Calculated properties

crystal; system; theory; remark; energy of the transition state relative to the neutral site alone and H2 in the gas [eV]
a regular Si-O bond near the interface of HfO2/SiO2 on Si(110); 1.0 Å into the amorphous SiO2 from interface 1, the upper (110) face of Si against SiO2, total charge 0, reaction: among the atoms of Si-O + H2, a step that breaks H-H and forms O-H and Si-H; r²SCAN+rVV10; "one path at one site in one model; a more direct path may be much lower; may include a change elsewhere in the stack; not checked against measurements"; 2.11
a regular Si-O bond near the interface of amorphous Al2O3 on amorphous SiO2; 0.4 Å into the amorphous Al2O3 from interface 1, total charge 0, reaction: Si-O + H2 → Si-H + H-O; HISS; "one path at one site in one model; more than one step, with one saddle converged; not checked against measurements"; 3.25